DFT results

Mo(CO)₆ adsorbed on α-cristobalite SiO₂(101) with 2.4 × 10¹⁴ OSiMe3 and 2.4 × 10¹⁴ OH per cm², coverage 0.61 per nm², intact by ωB97M-V//r2SCAN+rVV10 (remark: not checked against measurements; one of several forms of this termination) -> adsorption energy (negative if bound) -0.54 eV
polar Pca2₁ phase of Hf₀.₅Zr₀.₅O₂ with 12.5 cat.% Sc and compensating vacancies on 3.12% of O sites, stress-free, one quasi-random Hf14Zr14Sc4O62 cell, uniform polarization reversal with oxygen crossing the cation planes, through Pbcm by r2SCAN+rVV10 -> average relative displacement of anions and cations on polarization reversal 0.783 Å, path-averaged effective charge of an anion -2.01 e